Ta$_{2}$MoSiN$_{2}$ (Amm2) / PBE / lattice constant a: 2.877 Å / lattice constant b: 9.622 Å / lattice constant c: 5.822 Å / density: 10.59 g/cm³ / mean distance to the nearest neighbour: 2.133 Å / mean distance from Si to its 5 nearest neighbours: 2.641 Å
CoNi$_{2}$Al$_{3}$ (P$\bar{3}$m1), Au-on-Ni substitution, x_Au = 8.33% / PBEsol / lattice constant a: 4.055 Å / lattice constant c: 4.980 Å / mean distance from the doped site to its 8 nearest neighbours: 2.591 Å / change in volume per atom: 1.974 %
In$_{3}$GaSe$_{2}$S$_{2}$ (P3m1), Sn-on-In substitution (next to 1 In and 3 S), substituted fraction x = 1/12 / PBE+D3(BJ) / lattice constant a: 3.907 Å / lattice constant c: 16.20 Å / mean distance from the doped site to its 4 nearest neighbours: 2.676 Å / change in volume per atom: 0.949 %
Mg$_{2}$CdZn$_{2}$O$_{5}$ (Cm), Y-on-Mg substitution (site 2 of 2), x_Y = 25% / r2SCAN / lattice constant a: 11.00 Å / lattice constant b: 3.372 Å / lattice constant c: 8.264 Å / mean distance from the doped site to its 4 nearest neighbours: 2.149 Å / change in volume per atom: 5.540 %
TaNbC$_{2}$ (P$\bar{6}$m2), vanadium-on-Ta substitution (site 1 of 2), substituted fraction x = 1/9 / PBE / lattice constant a: 3.708 Å / lattice constant c: 13.19 Å / mean distance from the doped site to its 5 nearest neighbours: 2.113 Å / change in volume per atom: -0.972 %
TiFeH$_{2}$ (Cmmm), Al-on-Fe substitution, x_Al = 25% / PBEsol / lattice constant a: 6.161 Å / lattice constant b: 7.258 Å / lattice constant c: 2.718 Å / mean distance from the doped site to its 5 nearest neighbours: 2.059 Å
RbLiO (P63/mmc), Pb substituting for Li, 1 in 8 / LDA / lattice constant a: 3.517 Å / lattice constant c: 9.074 Å / mean distance from the doped site to its 3 nearest neighbours: 2.314 Å / change in volume per atom: 13.16 %
YScGa$_{4}$N$_{6}$ (Cm), C-on-N substitution (site 3 of 4), x_C = 5.56% / PBE / lattice constant a: 5.878 Å / lattice constant b: 10.24 Å / lattice constant c: 5.257 Å / mean distance from the doped site to its 4 nearest neighbours: 2.193 Å / change in volume per atom: 0.604 %
Ru$_{2}$GeSi (P2$_{1}$), Rh-on-Ru substitution (next to 3 Ge, 6 Ru and 4 Si), substituted fraction x = 1/16 / PBE / lattice constant a: 4.805 Å / lattice constant b: 4.818 Å / lattice constant c: 4.830 Å / mean distance from the doped site to its 13 nearest neighbours: 2.759 Å / change in volume per atom: 0.098 %
GaAl$_{3}$N$_{3}$P (P3m1) / PBE / lattice constant a: 3.300 Å / lattice constant c: 10.88 Å / density: 3.619 g/cm³ / mean distance to the nearest neighbour: 1.978 Å / shortest distance between two atoms: 1.917 Å
HgMg$_{2}$ZnS$_{2}$Se$_{2}$ (Amm2) / PBEsol / lattice constant a: 4.077 Å / lattice constant b: 8.234 Å / lattice constant c: 11.45 Å / density: 4.635 g/cm³ / mean distance to the nearest neighbour: 2.440 Å / mean distance from Zn to its 4 nearest neighbours: 2.428 Å
ZrOs2 (P63/mmc) / PBE / lattice constant a: 5.224 Å / lattice constant c: 8.601 Å [measured: a = 5.189, c = 8.526 Å (MgZn2 type (C14))]